Calculated properties

crystal, space group, system, theory, electron affinity χ [eV]
CoCl3, -, sheet, HSE06, 4.6
rhombohedral Cr1 La2 O6 Zn1, "R-3, No. 148", "(11-20)-oriented surface, 11.1 Å thick", r2SCAN, 4.7
monoclinic ordered Cd0.75Zn0.25S0.75Te0.25, "Cm, No. 8", "(010)-oriented surface, 8.3 Å thick", LDA, 4.2
orthorhombic Lu1 O3 Sc1, "Pnma, No. 62", "(100)-oriented surface, 8.4 Å thick", vdW-DF-cx, 2.6
Bi1 Fr1 Zn1, -, "thin (11-20)-oriented layer, t ≈ 9 Å, outermost Bi atoms replaced with P", HSE06, 2.1
CsBH4, F-43m, "(001) surface, 7.2 Å film", r2SCAN, 0.5
LaFI2, -, sheet, LDA, 4.1
hexagonal As2 Ba3 Bi1 Na3, "P-62m, No. 189", "(10-10)-oriented surface, 7.1 Å thick", HISS+SOC, 1.8